First-principles data

- Lu-Nb-Fe-Ru compound LuNbFeRu (No. 216): r²SCAN density 10.78 g/cm3, cohesive energy of the solid 5.56 eV/atom, total DOS at the Fermi energy 0.533 per eV per atom